First-principles data

r2SCAN gives LiCuGaSe3 (space group Cc) a magnetic moment per atom of 0.0 μ_B/atom.

r2SCAN+rVV10 predicts that Zr2SBr2 (space group R-3m) has a magnetic moment per atom of 0.0 μ_B/atom.